Calculated properties

Q: What does PBEsol+DMFT give for PtPdCo2 (space group Cmmm, no. 65)?
A: The largest lasting magnetic moment of any d shell in the paramagnetic regime is 1.617 μ_B, the largest unscreened (instantaneous) d-shell local moment is 1.913 μ_B and the quasiparticle mass enhancement is 4.390.

Q: What does PBEsol+DMFT give for MgTiIrPt (space group I-4m2, no. 119)?
A: The largest lasting magnetic moment of any d shell in the paramagnetic regime is 0.037 μ_B, the largest unscreened (instantaneous) d-shell local moment is 1.562 μ_B and the quasiparticle mass enhancement is 1.081.

Task: estimate the PBEsol+DMFT result for CsCl-type FeAl.
Answer: largest lasting magnetic moment of any d shell in the paramagnetic regime 0.592 μ_B, largest unscreened (instantaneous) d-shell local moment 1.730 μ_B and quasiparticle mass enhancement 1.732

Task: estimate the PBEsol+DMFT result for TaMoRu3Rh3 (space group P-6m2).
Answer: largest lasting magnetic moment of any d shell in the paramagnetic regime 0.100 μ_B, largest unscreened (instantaneous) d-shell local moment 1.787 μ_B and quasiparticle mass enhancement 1.147

Task: estimate the PBEsol+DMFT result for CoI3 (space group R-3, no. 148).
Answer: largest lasting magnetic moment of any d shell in the paramagnetic regime 0.040 μ_B and largest unscreened (instantaneous) d-shell local moment 1.293 μ_B

Task: estimate the PBEsol+DMFT result for TiSnS2Te2 (space group P3m1, no. 156).
Answer: largest lasting magnetic moment of any d shell in the paramagnetic regime 0.055 μ_B, largest unscreened (instantaneous) d-shell local moment 1.541 μ_B and quasiparticle mass enhancement 1.110

Q: What does PBEsol+DMFT give for Ge2TiNbO6 (space group R3, no. 146)?
A: The largest lasting magnetic moment of any d shell in the paramagnetic regime is 0.263 μ_B, the largest unscreened (instantaneous) d-shell local moment is 1.426 μ_B and the quasiparticle mass enhancement is 1.294.

Q: What does PBEsol+DMFT give for NiIn2 (space group Fm-3m) (+2% biaxial strain in the (001) plane)?
A: The largest lasting magnetic moment of any d shell in the paramagnetic regime is 0.044 μ_B, the largest unscreened (instantaneous) d-shell local moment is 0.951 μ_B and the quasiparticle mass enhancement is 1.158.